Calculated properties

We ran DFT (r2SCAN) on the (010) surface of Cu2GeSe3 (Cc) (5.9 Å film) (remark: doubtful: it includes the strain energy of another functional's geometry) and found that its γ_surf is 0.37 J m⁻².